{"compound": "Cu2NiAlTe4", "space_group": "I-42m", "method": "PET-OMat-S (machine-learned potential)", "arithmetic mean of the Voigt and Reuss shear moduli [GPa]": 7.84, "Young's modulus E in the Hill approximation [GPa]": 22.45, "elastic stiffness coefficient c11 [GPa]": 60.73, "elastic stiffness coefficient c12 [GPa]": 52.51, "elastic stiffness coefficient c13 [GPa]": 50.49, "elastic stiffness coefficient c33 [GPa]": 61.62}
{"compound": "La3AlO", "space_group": "Pm-3m", "system": "neutral Al-on-La antisite, 40-atom cell, from the pure elements", "method": "BEEF-vdW", "remark": "doubtful", "ΔEf [eV]": 1.8}
{"compound": "HgZn2S3", "space_group": "Cmc21", "system": "(110) surface, 7.6 Å film", "method": "r2SCAN", "conduction band minimum below the vacuum level [eV]": 4.1}
{"compound": "Pb2SeTe", "space_group": "R3m", "method": "HSE06", "E_f [eV per atom]": -0.5}
{"compound": "K2TiS3", "space_group": "C2/c", "system": "substitutional Bi impurity at the Ti site, 1 out of 4", "method": "HLE16", "remark": "doubtful: the moment doesn't fit the electron count, so bands are partly filled on this k-mesh", "net μ_spin per cell [Bohr magnetons]": 0.882, "largest single-site spin moment (m_max) [Bohr magnetons]": 0.113}
{"compound": "MgAl3Sc2Cd2", "space_group": "Immm", "method": "r2SCAN", "average volume per atom [Å^3/atom]": 19}
{"compound": "WTiO4(100) slab", "space_group": "P2_12_12", "system": "4.6-Å-thick slab", "method": "HSE06", "calculated band-gap energy [eV]": 1.5}
{"compound": "YSc3Zn8", "space_group": "P3m1", "system": "neutral Zn vacancy (site 4 of 4), vs. pure elements, 36 atoms/cell", "method": "PET-OMat-S (machine-learned potential)", "ΔEf [eV]": 1.3}
{"compound": "Cu3N", "space_group": "Pm-3m", "system": "substitutional W impurity at the Cu site, 1 out of 24", "method": "r2SCAN+rVV10", "remark": "doubtful: the moment doesn't fit the electron count, so bands are partly filled on this k-mesh", "calculated HOMO-LUMO gap [eV]": 0.000}
{"compound": "MgZrRh(100) slab", "space_group": "P4/nmm", "system": "13.0-Å-thick slab", "method": "PBEsol", "density of electronic states g(E) within roughly 0.2 eV on either side of the Fermi level [states/eV per atom]": 0.667}
{"compound": "In6P2As3Sb", "space_group": "P3m1", "system": "neutral In vacancy (site 2 of 6), vs. pure elements, 36 atoms/cell", "method": "MACE-MPA-0 (machine-learned potential)", "ΔEf [eV]": 1.6}
{"compound": "B2 ScCo(110) slab", "system": "13.0-Å-thick slab", "method": "r2SCAN", "E_surf [J/m²]": 1.8}
{"compound": "Rb3RhH6", "space_group": "Fm-3m", "method": "DD-PBE0", "calculated largest eigenvalue gap in the neighborhood of the Fermi level [eV]": 5.889, "calculated HOMO-LUMO gap [eV]": 5.889}
{"compound": "Pd5AgSn3(11-20) slab", "space_group": "P6_3/mcm", "system": "7.9-Å-thick slab", "method": "LDA", "remark": "doubtful: it includes the strain energy of another functional's geometry", "E_surf [J/m²]": 1.6}
{"compound": "Sr2Bi2O2Se3", "space_group": "C2/m", "system": "substitutional S impurity at the Se site (10-fold site), 1 out of 9", "method": "PBEsol", "calculated largest eigenvalue gap in the neighborhood of the Fermi level [eV]": 1.084, "calculated HOMO-LUMO gap [eV]": 1.084}
{"compound": "Na2ZrCl6", "space_group": "R-3", "system": "2D form, 4-layer stack", "method": "LDA", "remark": "doubtful", "electron band mass [mₑ]": 2.12}
{"compound": "PdCu3(100) slab", "space_group": "I4/mmm", "system": "9.2-Å-thick slab", "method": "HSE06", "remark": "doubtful: it includes the strain energy of another functional's geometry", "E_surf [J/m²]": 1.4}
{"compound": "In2AlSb3", "space_group": "P1", "system": "substitutional Mg impurity at the Al site, 1 out of 6", "method": "PBEsol", "density of electronic states g(E) within roughly 0.4 eV on either side of the Fermi level [states/eV per atom]": 0.399}
{"compound": "Sc4PdCu2Ga", "space_group": "R-3m", "method": "PET-OMat-S (machine-learned potential)", "E_f [eV per atom]": -0.5}
{"compound": "BaNi2As2O8", "space_group": "R-3", "system": "substitutional Ir impurity at the As site, 1 out of 8", "method": "PBEsol+DMFT", "largest paramagnetic-state d-shell local moment at long times [Bohr magnetons]": 1.876, "largest instantaneous d-shell moment m_inst [Bohr magnetons]": 1.910}
{"compound": "Nb3In", "space_group": "Pm-3n", "method": "OFR2", "density of electronic states g(E) within roughly 0.4 eV on either side of the Fermi level [states/eV per atom]": 1.298}
{"compound": "TiOBr", "space_group": "Pmmn", "method": "HSE06+D3(BJ)", "density of electronic states g(E) within roughly 0.4 eV on either side of the Fermi level [states/eV per atom]": 0.227}
{"compound": "ZrNb3N4", "space_group": "P-6m2", "system": "neutral N vacancy (next to 6 Nb), 32-atom host supercell", "method": "r2SCAN", "mean radial displacement of the defect's first coordination shell (positive outward) [Å]": 0.000, "displacement d_max of the most displaced host atom [Å]": 0.050}
{"compound": "CuAu-type CuInS2", "method": "rMS-RPBEl", "calculated largest eigenvalue gap in the neighborhood of the Fermi level [eV]": 0.228, "calculated HOMO-LUMO gap [eV]": 0.228, "measured": "CuInS2 (chalcopyrite, I-42d): band gap = 1.53 eV"}